| crystal | space group | functional | energy of mixing from In4GaSb5 and In4GaAs5 in the Imm2 structure [meV/atom] |
|---|---|---|---|
| In4GaSbAs4 | Imm2 | PBEsol | 1.612 |